Simulation summary

With RPBE//r2SCAN+rVV10, we obtain for the reaction Hf(hfac)* + 3 F* → Hf vacancy + HfF3(hfac)(g) at a top Hf atom (originally bonded to 6 F; already out on the surface, 6.3 Å from its lattice site) on surface-fluorinated monoclinic HfO2(-111) (F coverage: 18.3 atoms/nm²) (in a rebuilt form of the surface, 1.31 nm² cell) (remark: not checked against measurements; the surface has many rebuilt forms, and lower ones may exist; the surface is metastable, as it has a lower form) an E_des(etch product) of -0.30 eV.